compound	space group	system	functional	remark	result
Sn3BaS4	Pm	-	AMSET (on HSE06's bands)	-	mobility of electrons in the photodiode 60.6 cm²/(V s); mobility of holes in the photodiode 46.6 cm²/(V s)
AlYO3	Pnma	-	AMSET (on r2SCAN's bands)	-	mobility of electrons in the photodiode 13.9 cm²/(V s); mobility of holes in the photodiode 7.8 cm²/(V s)
Mg3V2O8	Cmce	-	AMSET (on r2SCAN's bands)	-	mobility of electrons in the photodiode 3.3 cm²/(V s); mobility of holes in the photodiode 4.5 cm²/(V s)
Sn2Tl2S5	C2/c	-	AMSET (on r2SCAN's bands)	-	mobility of electrons in the photodiode 9.8 cm²/(V s); mobility of holes in the photodiode 7.9 cm²/(V s)
NbS2Cl2	C2/m	-	AMSET (on r2SCAN's bands)	-	mobility of electrons in the photodiode 11.5 cm²/(V s); mobility of holes in the photodiode 7.9 cm²/(V s)
příbramite (CuSbSe2)	Pnma	-	AMSET (on r2SCAN's bands)	-	mobility of electrons in the photodiode 55.5 cm²/(V s); mobility of holes in the photodiode 10.0 cm²/(V s)
Mg2Te3O8	C2/c	-	AMSET (on r2SCAN's bands)	-	mobility of electrons in the photodiode 4.8 cm²/(V s); mobility of holes in the photodiode 6.7 cm²/(V s)
scheelite-type AgTcO4	I41/a	-	AMSET (on r2SCAN's bands)	-	mobility of electrons in the photodiode 6.8 cm²/(V s); mobility of holes in the photodiode 1.4 cm²/(V s)
InYO3	I2_12_12_1	wavelength: 213, thickness: 1000, diameter: 30, bias: 2, gap: HSE06, bands: semilocal	AMSET (on r2SCAN's bands)	-	mobility of electrons in the photodiode 181.5 cm²/(V s); mobility of holes in the photodiode 8.1 cm²/(V s)
In2CdGeN4	I-42m	wavelength: 850, thickness: 600, diameter: 5, bias: 1.2, gap: HSE06, bands: hse06, shift: 0.15	AMSET (on HSE06's bands)	with an input set by hand	mobility of electrons in the photodiode 1818.5 cm²/(V s); mobility of holes in the photodiode 70.5 cm²/(V s)
In2ZnSiN4	I-42m	-	AMSET (on HSE06's bands)	-	mobility of electrons in the photodiode 619.5 cm²/(V s); mobility of holes in the photodiode 44.5 cm²/(V s)
TeO3	R-3c	-	AMSET (on r2SCAN's bands)	-	mobility of electrons in the photodiode 64.4 cm²/(V s); mobility of holes in the photodiode 5.8 cm²/(V s)
Hf7CeO16	P1	wavelength: 248, thickness: 2000, diameter: 80, bias: 5, gap: HSE06, bands: semilocal, electron mobility: 1	a device simulation on DFT inputs	with an input set by hand	mobility of electrons in the photodiode 1.0 cm²/(V s)
ZnAg2SiO4	Pc	-	AMSET (on r2SCAN's bands)	-	mobility of electrons in the photodiode 50.6 cm²/(V s); mobility of holes in the photodiode 1.1 cm²/(V s)
Mg3TeO6	R-3	wavelength: 213, thickness: 1200, diameter: 40, bias: 3, gap: HSE06, bands: semilocal, electron mobility: 36	a device simulation on DFT inputs	with an input set by hand	mobility of electrons in the photodiode 36.0 cm²/(V s)
Na2Cs2B10O17	C2/c	-	AMSET (on r2SCAN's bands)	-	mobility of electrons in the photodiode 8.7 cm²/(V s); mobility of holes in the photodiode 0.5 cm²/(V s)